Simulation summary

1. Cs2F6RbY (P2_1/c): r2SCAN E_f -3.58 eV per atom
2. Mg2Ni3O5 (R-3m): r2SCAN net magnetic moment μ 0.20 μB per atom
3. LaAlSi (I41md): PBE density 4.69 g/cm3, E_compound − E_competing phases -88 meV per atom, energy of cohesion 4.76 eV per atom, DOS at EF 0.12 per eV per atom
4. Cu(OH)F (P21/c): r2SCANh largest local moment 0.76 Bohr magnetons, magnetization 0.00 T, min(E_non-FM) − EFM -11 meV per magnetic atom
5. BBaF2GaO3 (P6_3/m): r2SCAN+rVV10 density 5.18 g/cm3, E_compound − E_competing phases -24 meV per atom, energy of cohesion 5.84 eV per atom
6. SrTe2Th (R-3m): r2SCAN+rVV10 net magnetic moment μ 0.00 μB per atom
7. Cu2KLiTe2 (P-3m1): HSE06 calculated band gap Eg 1.88 eV
8. NaBiHgF6 (P3): HSE06 calculated smallest valence-to-conduction band separation at the same k-point 5.34 eV
9. Ni2Fe3F10 (C2/m): r2SCAN+U calculated smallest valence-to-conduction band separation at the same k-point 2.94 eV
10. MgN3SrV (P2_1): the RPA on formation and cohesion (on PBEsol's orbitals) random-phase-approximation (RPA) formation energy -1.02 eV per atom, cohesive energy in the random-phase approximation 4.75 eV per atom
11. Tl2Sn2S3 (C2/c): r2SCAN+rVV10 density 6.46 g/cm3, E_compound − E_competing phases 6 meV per atom, energy of cohesion 3.46 eV per atom [measured: Tl2Sn2S3 (monoclinic): density 6.55 g/cm³ (X-ray)]
12. I-AuBr (I4_1/amd): r2SCAN r2SCAN high-frequency relative permittivity 5.28
13. TlTaBr6 (I-4): vdW-DF-cx net magnetic moment μ 0.00 μB per atom
14. Be3As2 (P-4m2): r2SCAN calculated smallest valence-to-conduction band separation at the same k-point 0.89 eV
15. BaGaHSi (P3m1): r2SCAN net magnetic moment μ 0.00 μB per atom
16. Fe2WTe4 (I-42m): r2SCAN E_f -0.05 eV per atom
17. S3ScY (Pnma): HSE06 calculated smallest valence-to-conduction band separation at the same k-point 2.95 eV, density 3.60 g/cm3, E_compound − E_competing phases 22 meV per atom [measured: S3ScY (orthorhombic, Pna21): density 3.63 g/cm³ (single crystal, X-ray density)]
18. Rb2PoBr6 (C2/m), no spin: r2SCAN+rVV10 V/N 35.1 A^3/atom
19. F8NaNi2 (P-1): r2SCAN+rVV10 (remark: the magnetic order is undecided) net magnetic moment μ 0.09 μB per atom
20. (C4H6N2)Br2 (C2/m): r2SCAN+D4 E_f -0.14 eV per atom
21. GdPtSi2 (Immm): r2SCAN E_f -1.02 eV per atom
22. CaGdAu2Ge2 (P3m1): r2SCAN density 9.41 g/cm3, E_compound − E_competing phases 28 meV per atom, energy of cohesion 4.26 eV per atom, DOS at EF 0.41 per eV per atom
23. Be2Ru (P6_3/mmc): r2SCAN modulus of elasticity in shear 135 GPa, tensile modulus 334 GPa
24. Cr2Ir3 (P-3m1): r2SCAN modulus of elasticity in shear 156 GPa, tensile modulus 391 GPa
25. cubic Br6Cs2Sn: r2SCAN+rVV10 energy of decomposition with release of solid Br 1.11 eV per Br atom, first-stage gravimetric bromine release capacity 18.5 %
26. Al2N5TaZn2 (Cmc2_1): r2SCAN net magnetic moment μ 0.00 μB per atom
27. IrMgSc2 (Fm-3m): r2SCAN net magnetic moment μ 0.00 μB per atom
28. Li3InBr6 (C2/m): r2SCAN+rVV10 density 4.11 g/cm3, E_compound − E_competing phases 27 meV per atom, energy of cohesion 3.06 eV per atom
29. Co4O(PO4)2Cl (Pmn21): r2SCAN+U largest local moment 2.71 Bohr magnetons, magnetization 0.00 T
30. InNOZn (Pmn2_1): r2SCAN V/N 13.8 A^3/atom
31. AsBaHMg (P3m1): r2SCAN density 4.38 g/cm3, E_compound − E_competing phases -36 meV per atom, energy of cohesion 3.23 eV per atom
32. CsCuTe4 (P2_12_12_1): r2SCAN+rVV10 E_f -0.42 eV per atom